Calculated properties

- α-Na3PO4 [P-421c, tetragonal]: r2SCAN me* in the ab plane 0.52 m_e, electron m* (∥ c) 0.53 m_e
- La3Ni2Rh2Ge4 [Immm, orthorhombic]: r2SCAN intraband plasma frequency 2.68 eV, r.m.s. Fermi speed 3.11 ×10⁵ m/s, product of resistivity and mean free path 23.6 ×10⁻¹⁶ Ω m², lowest free-carrier plasma energy 2.33 eV, maximum Drude plasma frequency 2.98 eV, resistivity–mean free path product along the best axis 18.4 ×10⁻¹⁶ Ω m²
- MnAlO3 [P-1]: HSE06 calculated bandgap energy 3.30 eV
- BaMgAg2In2 [P-3m1, trigonal]: r2SCAN electric field gradient Vzz at Ba -4.44 ×10²¹ V/m², asymmetry parameter of the electric field gradient at Ba 0.00, Ba quadrupolar coupling constant CQ (absolute value) 25.4 MHz, highest ν_NQR(Ba) 12.7 MHz, electric field gradient Vzz at Mg 0.72 ×10²¹ V/m², asymmetry parameter of the electric field gradient at Mg 0.00
- CsPO2S [P21/c, monoclinic]: r2SCAN electron effective mass mn* (density of states) 0.45 m_e, electron effective density of states (Nc) at 300 K 7.6e+18 cm^-3, energy separation between the two lowest conduction bands 0.37 eV, mh 45 m_e, m*_DOS,h 16 m_e, effective density of states in the valence band at 300 K 1.6e+21 cm^-3
- ScHfRuIr [F-43m, cubic]: r2SCAN small-sphere absorption in water over the 400–700 nm range 15 μm²/μm³, small-sphere absorption in water over the 700–1350 nm range 4.1 μm²/μm³
- Ce4MoO10 [R-3m, rhombohedral]: r2SCAN+U absolute difference between majority- and minority-spin VBM energies 1.04 eV, absolute difference between majority- and minority-spin CBM energies 0.01 eV
- Zr2NiPtSn2 [Pm, monoclinic]: r2SCAN mean Bader basin volume V_Bader of Zr 15.0 Å^3, mean Bader basin volume V_Bader of Ni 17.9 Å^3, mean Bader basin volume V_Bader of Pt 26.3 Å^3, mean Bader basin volume V_Bader of Sn 24.1 Å^3
- PtCu14Au [Amm2, orthorhombic]: r2SCAN electronic density of states N(EF) with SO coupling 0.29 per eV per atom
- SrCu3S3 [R-3, rhombohedral]: r2SCAN (remark: metallic, and in good metals electrons carry most of the heat) Pugh's ratio B/G 2.41, longitudinal speed of sound 4.76 km/s, transverse sound velocity 2.46 km/s, Debye-averaged speed of sound 2.75 km/s, θD 306 K, minimum lattice thermal conductivity κ_min 0.75 W m-1 K-1
- SrMgGa2Al [I-4m2]: r2SCAN Mg quadrupolar coupling constant CQ (absolute value) 5.15 MHz, highest ν_NQR(Mg) 1.54 MHz, electric field gradient Vzz at Ga 1.45 ×10²¹ V/m², asymmetry parameter of the electric field gradient at Ga 0.79, Ga quadrupolar coupling constant CQ (absolute value) 6.00 MHz, highest ν_NQR(Ga) 3.30 MHz
- Zn28In [I-43m, cubic]: r2SCAN mean Bader basin volume V_Bader of Zn 14.7 Å^3, mean Bader basin volume V_Bader of In 20.0 Å^3